{"formula": "non-crystalline SiO2 carrying 4.1 OH per nm² of surface", "case": "Cl atom (in AlCl; bonded to Al) of the adsorbed product of the step O-H* + O-AlMeCl* → (O)2AlCl* + CH4 (earlier: AlMe2Cl monomer binds at O-H and loses Me as CH4), surface coverage 0.69 nm⁻²", "xc": "r²SCAN ΔSCF on r²SCAN+rVV10 geometries", "remark": "its lab check passed, but had no case like this; one small patch, and a learned potential made the glass; the surface is metastable, as it has a lower form; the product may have lower forms", "Cl 2p3/2 core-electron binding energy (CEBE) from the adsorbate-free substrate's vacuum level on a scale anchored to one measured line [eV]": 204.92}
{"formula": "bare α-Al2O3(0001)", "case": "Cl atom (bonded to Hf, and to Al of the surface; Cl-Hf 2.56 Å, Cl-surface Al 2.29 Å) of intact adsorbed HfCl4, coverage 0.73 per nm²", "xc": "r²SCAN ΔSCF on r²SCAN+rVV10 geometries", "remark": "its lab check passed, but had no case like this; at best metastable, as a reacted form is lower", "Cl 2p3/2 core-electron binding energy (CEBE) from the adsorbate-free substrate's vacuum level on a scale anchored to one measured line [eV]": 205.15}
{"formula": "(2×1)-reconstructed Si(100) surface with each dimer atom capped by one F", "case": "Cl atom (in BCl2; bonded to B; one of 2 alike) of reacted BCl3 (split into BCl2F (with F from the slab, with no bond to the surface) and Cl (on Si)), surface coverage 0.85 nm⁻²", "xc": "r²SCAN ΔSCF on r²SCAN+rVV10 geometries", "remark": "its lab check passed, but had no case like this; other products may be lower", "Cl 2p3/2 core-electron binding energy (CEBE) from the adsorbate-free substrate's vacuum level on a scale anchored to one measured line [eV]": 206.08}
{"formula": "bare Ru(0001)", "case": "Cl atom (bonded to Ti, and to 2 Ru of the surface; one of 2 alike) of intact adsorbed TiCl4, coverage 0.99 per nm²", "xc": "PBEsol ΔSCF on r²SCAN+rVV10 geometries", "remark": "its lab check passed, but had no case like this", "Cl 2p3/2 binding energy (referenced to the Fermi level, calibrated to one measured line) [eV]": 199.00}
{"formula": "adsorbate-free Mo (110) facet", "case": "Cl atom (in Cl3Ti; bonded to Ti, and to Mo of the surface) of the adsorbed product of the step TiCl4 → TiCl3* + Cl*, surface coverage 0.89 nm⁻²", "xc": "RPBE ΔSCF on r²SCAN+rVV10 geometries", "remark": "its lab check passed, but had no case like this; the product may have lower forms", "Cl 2p3/2 binding energy (referenced to the Fermi level, calibrated to one measured line) [eV]": 199.07}
{"formula": "bare Ir(111)", "case": "Cl atom (bonded to 3 Ir of the surface; one of 2 alike) of the adsorbed product of the step TiCl3* → TiCl2* + Cl* (earlier: TiCl4 dissociates at its bond to Cl), coverage 0.98 per nm²", "xc": "PBEsol ΔSCF on r²SCAN+rVV10 geometries", "remark": "its lab check passed, but had no case like this; the product may have lower forms", "Cl 2p3/2 binding energy (referenced to the Fermi level, calibrated to one measured line) [eV]": 198.84}